DFT results

According to r2SCAN+rVV10, BaS3Sn (space group Cmcm) has an average Ba Bader charge of 1.47 e, an average Sn Bader charge of 1.68 e and an average S Bader charge of -1.05 e.

At the DFT (r2SCAN) level, Pd5Pt6V (space group Cmmm) shows an average V Bader charge of 1.46 e, an average Pd Bader charge of 0.05 e and an average Pt Bader charge of -0.29 e.

According to r2SCAN+rVV10, Cl18Nb6Zr (space group R-3) has an average Zr Bader charge of 2.45 e, an average Nb Bader charge of 1.39 e and an average Cl Bader charge of -0.60 e.

According to DFT (r2SCAN), BiSnTi (space group Fddd) has an average Ti Bader charge of 1.01 e, an average Sn Bader charge of -0.50 e and an average Bi Bader charge of -0.51 e.

According to DFT (r2SCAN), SrY3Co (space group Pm-3m) has an average Sr Bader charge of 0.96 e, an average Y Bader charge of 0.77 e and an average Co Bader charge of -3.25 e.

According to DFT (r2SCAN), Au2Hf2Zn15 (space group R-3m) has an average Hf Bader charge of 1.54 e, an average Au Bader charge of -0.92 e and an average Zn Bader charge of -0.08 e.

According to r2SCAN+rVV10, NaSe2Yb (space group P63/mmc) has an average Na Bader charge of 0.86 e, an average Yb Bader charge of 1.76 e and an average Se Bader charge of -1.31 e.

At the DFT (r2SCAN) level, MnNi9Ge2 (space group P4/mmm) shows an average Mn Bader charge of 0.69 e, an average Ni Bader charge of -0.12 e and an average Ge Bader charge of 0.20 e.

At the DFT (r2SCAN) level, In5La6Sn (space group Cmmm) shows an average La Bader charge of 1.20 e, an average In Bader charge of -1.14 e and an average Sn Bader charge of -1.49 e.

According to r2SCAN+U, O4TaV (space group Cmmm) has an average Ta Bader charge of 3.04 e, an average V Bader charge of 2.02 e and an average O Bader charge of -1.26 e.

According to r2SCAN+rVV10, BeTe2Zn (space group I-42d) has an average Zn Bader charge of 0.58 e, an average Be Bader charge of 1.55 e and an average Te Bader charge of -1.07 e.

According to r2SCAN+U, Co2O6Pa (space group P-31m) has an average Co Bader charge of 1.62 e, an average Pa Bader charge of 3.07 e and an average O Bader charge of -1.05 e.

At the DFT (r2SCAN) level, Au2BaGe2 (space group P4/nmm) shows an average Ba Bader charge of 1.32 e, an average Au Bader charge of -0.77 e and an average Ge Bader charge of 0.11 e.

At the r2SCAN+rVV10 level, C16H14MnN8 (space group P21/c) shows an average Mn Bader charge of 1.58 e, an average C Bader charge of 0.57 e, an average N Bader charge of -1.44 e and an average H Bader charge of 0.06 e.

At the DFT (r2SCAN) level, Ba2InSr (space group P4/mmm) shows an average Ba Bader charge of 0.92 e, an average Sr Bader charge of -0.19 e and an average In Bader charge of -1.66 e.

At the DFT (r2SCAN) level, Cu2KSe4V (space group Ama2) shows an average K Bader charge of 0.87 e, an average Cu Bader charge of 0.38 e, an average V Bader charge of 1.38 e and an average Se Bader charge of -0.75 e.

According to r2SCAN+rVV10, C12H12CuN10O6 (space group P-1) has an average Cu Bader charge of 1.18 e, an average C Bader charge of 0.23 e, an average O Bader charge of -0.56 e, an average N Bader charge of -0.18 e and an average H Bader charge of 0.10 e.

At the DFT (r2SCAN) level, Ba2La3NbO15Ti3 (space group P3c1) shows an average Ba Bader charge of 1.61 e, an average La Bader charge of 2.18 e, an average Ti Bader charge of 2.30 e, an average Nb Bader charge of 2.78 e and an average O Bader charge of -1.29 e.

According to DFT (r2SCAN), W2Si (space group Fddd) has an average W Bader charge of 0.33 e and an average Si Bader charge of -0.67 e.

According to r2SCAN+U, CaFeO6Sn2 (space group P42/nmc) has an average Ca Bader charge of 1.61 e, an average Fe Bader charge of 1.44 e, an average Sn Bader charge of 2.58 e and an average O Bader charge of -1.37 e.

At the DFT (r2SCAN) level, AlHfV (space group Cmcm) shows an average Hf Bader charge of 0.71 e, an average V Bader charge of 0.08 e and an average Al Bader charge of -0.80 e.

According to DFT (r2SCAN), Au2GaGe (space group R3m) has an average Au Bader charge of -0.58 e, an average Ga Bader charge of 0.70 e and an average Ge Bader charge of 0.46 e.

At the r2SCAN+rVV10 level, C16H14ClNO (space group P21) shows an average C Bader charge of 0.05 e, an average H Bader charge of 0.06 e, an average O Bader charge of -0.74 e, an average N Bader charge of -0.58 e and an average Cl Bader charge of -0.27 e.

At the r2SCAN+rVV10 level, C18H6F10 (space group P-1) shows an average C Bader charge of 0.35 e, an average H Bader charge of 0.07 e and an average F Bader charge of -0.67 e.

At the r2SCAN+rVV10 level, C14H12O8SZn (space group P2/c) shows an average Zn Bader charge of 1.41 e, an average H Bader charge of 0.29 e, an average C Bader charge of 0.20 e, an average O Bader charge of -1.29 e and an average S Bader charge of 2.66 e.

At the DFT (r2SCAN) level, Nb5Ta4Ti (space group P4/mmm) shows an average Ti Bader charge of 0.78 e, an average Ta Bader charge of -0.13 e and an average Nb Bader charge of -0.05 e.

According to DFT (r2SCAN), Sc2CoAgGa4 (space group Amm2) has an average Sc Bader charge of 1.54 e, an average Co Bader charge of -0.77 e, an average Ag Bader charge of -1.01 e and an average Ga Bader charge of -0.33 e.

According to DFT (r2SCAN), Pd3Sc2Zn4 (space group C2/m) has an average Sc Bader charge of 1.57 e, an average Pd Bader charge of -0.92 e and an average Zn Bader charge of -0.10 e.

According to DFT (r2SCAN), Ni2RuInC (space group P4/mmm) has an average Ni Bader charge of 0.20 e, an average Ru Bader charge of 0.02 e, an average In Bader charge of 0.62 e and an average C Bader charge of -1.04 e.

At the DFT (r2SCAN) level, BiO5PPb (space group P-1) shows an average Pb Bader charge of 1.51 e, an average Bi Bader charge of 1.99 e, an average P Bader charge of 3.86 e and an average O Bader charge of -1.47 e.

According to DFT (r2SCAN), B4KPt4 (space group I4/m) has an average K Bader charge of 0.76 e, an average Pt Bader charge of -0.66 e and an average B Bader charge of 0.47 e.

According to r2SCAN+rVV10, As3Sn2Zn (space group Cc) has an average Zn Bader charge of 0.57 e, an average Sn Bader charge of 0.73 e and an average As Bader charge of -0.68 e.